Computed values

Calculations on TaCoSi [Pnma] with MS-PBEl yield a density of states within about 0.4 eV of the Fermi level of 0.397 states/eV per atom.

With r²SCAN+SOC, we obtain for CaNiAgGe [P4/nmm] a density of states within about 0.4 eV of the Fermi level of 0.571 states/eV per atom.

Calculations on an Ag-on-Pb substitution (11-fold site) in Ba₃Pb₅ [Cmcm] (sublattice concentration 1/20) with DFT-PBEsol yield a density of states within about 0.4 eV of the Fermi level of 0.535 states/eV per atom.

With DFT-PBEsol, we obtain for neutral Pt on the Ag site in PtAgCuAl₃ [Pmm2] (24-atom supercell) a density of states within about 0.4 eV of the Fermi level of 0.392 states/eV per atom.

Calculations on SrAuZn2Ga [I4mm] with optB88-vdW yield a density of states within about 0.4 eV of the Fermi level of 0.462 states/eV per atom.

Calculations on a neutral native Ga interstitial in Zr₄AuGa [P4/mcc] (24-atom supercell) with DFT (LDA) yield a density of states within about 0.4 eV of the Fermi level of 1.046 states/eV per atom.

With hybrid DFT (HSE06), we obtain for a neutral missing C atom (next to 3 Nb and 3 Ti) in NbTi₂C₃ [P3̄m1] (24-atom supercell) a density of states within about 0.4 eV of the Fermi level of 0.207 states/eV per atom.

Calculations on Bi substituting for Ge (site 3 of 6) in Ge6Si3C [Cm] (1 in 18) with MVS yield a density of states within about 0.4 eV of the Fermi level of 0.164 states/eV per atom.

Calculations on V substituting for Ti in Ti2In3 [P4/m] (1 in 12) with WC yield a density of states within about 0.4 eV of the Fermi level of 0.713 states/eV per atom, a spin polarisation near the Fermi level of 2.16 %, a net spin moment of the cell of 0.690 μB and a largest spin moment on one atom of 1.063 μB.

Calculations on a neutral missing Ni atom in Y₂Ni₃Cu [P6₃/mmc] (36-atom supercell) with DFT-PBEsol yield a density of states within about 0.4 eV of the Fermi level of 0.633 states/eV per atom.

Calculations on a Hg-on-In substitution in AuInSn [F4̄3m] (sublattice concentration 1/8) with SG4 (remark: doubtful) yield a density of states within about 0.4 eV of the Fermi level of 0.343 states/eV per atom.

With r²SCAN-L, we obtain for CsCl-type NiAl a density of states within about 0.4 eV of the Fermi level of 0.456 states/eV per atom.

With DFT (r2SCAN), we obtain for a neutral missing Sr atom (16-fold site) in SrPt₃ [R3̄m] (36-atom supercell) a density of states within about 0.4 eV of the Fermi level of 0.546 states/eV per atom.

Calculations on a N-on-O substitution in LaIrSbO₆ [P312] (sublattice concentration 1/18) with DFT-PBEsol yield a density of states within about 0.4 eV of the Fermi level of 0.458 states/eV per atom, a spin polarisation near the Fermi level of -26.28 %, a net spin moment of the cell of 1.967 μB and a largest spin moment on one atom of 0.462 μB.

Calculations on a Cd-on-Mg substitution in MgAg₆Bi [P6̄m2] (sublattice concentration 1/6) with DFT (r2SCAN) yield a density of states within about 0.4 eV of the Fermi level of 0.306 states/eV per atom.

Calculations on a neutral missing F atom (next to 1 Cu and 1 Ni) in Tl₂CuNiF₆ [P4/mmm] (30-atom supercell) with vdW-DF2 (remark: not the ground state) yield a density of states within about 0.4 eV of the Fermi level of 0.213 states/eV per atom, a spin polarisation near the Fermi level of 14.42 %, a net spin moment of the cell of 4.941 μB and a largest spin moment on one atom of 1.655 μB.

Calculations on Si₃C₂Ge [P4̄m2] with HSEsol yield a density of states within about 0.4 eV of the Fermi level of 0.128 states/eV per atom.

Calculations on Pd substituting for Cu (next to 5 Al, 2 Cu and 3 Pt) in Pt2Cu3Al4 [P2/m] (1 in 12) with DFT (r2SCAN) yield a density of states within about 0.4 eV of the Fermi level of 0.321 states/eV per atom.

With DFT (r2SCAN), we obtain for a neutral missing Ga atom (4-fold site) in LaRuNiGa₂ [P4/nmm] (30-atom supercell) a density of states within about 0.4 eV of the Fermi level of 0.630 states/eV per atom.

With rVV10, we obtain for WAs₂ [C2/m] a density of states within about 0.4 eV of the Fermi level of 0.412 states/eV per atom.

Calculations on Ge₂SiC [R3m] with optB88-vdW yield a density of states within about 0.4 eV of the Fermi level of 0.103 states/eV per atom.

Calculations on a Cu-on-Ru substitution (site 3 of 4) in Ru₄Co₇Ni [P3m1] (25% Cu doping) with PBEsol+SOC yield a density of states within about 0.4 eV of the Fermi level of 1.212 states/eV per atom, a net spin moment of the cell of 10.22 μB, a largest spin moment on one atom of 1.701 μB and a largest orbital moment on one atom, in size of 0.084 μB.

With hybrid DFT (HSE06), we obtain for TaRuCoAl [F4̄3m] a density of states within about 0.4 eV of the Fermi level of 0.255 states/eV per atom, a spin polarisation near the Fermi level of 99.27 % and a largest spin moment on one atom of 1.525 μB.

With SOGGA, we obtain for a Li-on-Mg substitution in MgAg₂Zn [Fm3̄m] (sublattice concentration 1/8) a density of states within about 0.4 eV of the Fermi level of 0.279 states/eV per atom.

Calculations on a neutral native Pd interstitial in Pd₂AuSe₃ [P3̄m1] (36-atom supercell) with DFT (r2SCAN) yield a density of states within about 0.4 eV of the Fermi level of 0.333 states/eV per atom.

With vdW-DF2, we obtain for La2PdCu3As4 [P-4m2] a density of states within about 0.4 eV of the Fermi level of 0.336 states/eV per atom.

Calculations on Sr₂CuSi [R3m] with DFT (r2SCAN) yield a density of states within about 0.4 eV of the Fermi level of 0.596 states/eV per atom.

With hybrid DFT (HSE06), we obtain for Ir₃RhSi₄ [Pm] a density of states within about 0.4 eV of the Fermi level of 0.272 states/eV per atom.

With OFR2, we obtain for Ta₆NiGe₂ [P6̄2m] (remark: doubtful: the average over energy may be far from the value at the Fermi level itself, and can even change the other way) a density of states within about 0.4 eV of the Fermi level of 0.577 states/eV per atom.

With DFT-PBEsol, we obtain for CaIn₆Sn [P4/mmm] (remark: doubtful) a density of states within about 0.4 eV of the Fermi level of 0.431 states/eV per atom.

With DFT-PBEsol, we obtain for a Si-on-P substitution in Li₂SrAg₂P₂ [R3̄m] (sublattice concentration 1/8) a density of states within about 0.4 eV of the Fermi level of 0.154 states/eV per atom.

With hybrid DFT (HSE06), we obtain for a neutral missing Mg atom (next to 2 Al and 10 Mg) in Mg₁₄AlSn [P312] (48-atom supercell) a density of states within about 0.4 eV of the Fermi level of 0.388 states/eV per atom.